DFT results

Q: What does EAM (force field) give for Pd8Ni3Pt in P1?
A: The Hill shear modulus is 50.47 GPa, the VRH-averaged elastic modulus E is 138.0 GPa, the highest Γ-point phonon frequency of the simulation cell is 231.5 cm-1, the polycrystalline Poisson's ratio ν (Hill average) is 0.368, the v_L (polycrystal) is 4.464 km s⁻¹ and the speed of sound (shear waves, polycrystal) is 2.042 km s⁻¹.

Q: What does HSEsol give for CaZn3Al in I4mm?
A: The DOS within ~0.4 eV of E_F is 0.353 states/eV per atom.

Task: estimate the HSE06 result for a neutral Zn vacancy in Cd2ZnTe3 in P1 (36-atom cell, from the pure elements) (remark: doubtful: it includes the strain energy of another functional's geometry).
Answer: defect formation energy 3.31 eV

Task: estimate the r2SCAN result for ordered Ag7Sn0.5Ge0.5 in Amm2.
Answer: a-axis length 9.481 Å, b-axis lattice constant 5.966 Å and c 10.06 Å

Task: estimate the SevenNet-0 (machine-learned potential) result for the (100) surface of AgCu9 in Cmmm (7.3 Å film).
Answer: γ_surf 1.38 J/m^2

Q: What does r2SCAN+rVV10 give for nickel incorporated on the palladium sublattice in 1T-palladium diselenide in P-3m1 (1 in 9)?
A: The substitution energy is 0.03 eV.

Task: estimate the PBEsol result for the Nb2S(1 0 0) surface in C2/m (20.4 Å film).
Answer: DOS within ~0.2 eV of E_F 0.610 states/eV per atom

Q: What does BEEF-vdW give for the Cu2Sn3(0001) surface in P6_3/mmc (6.3 Å film)?
A: The DOS within ~0.2 eV of E_F is 0.635 states/eV per atom.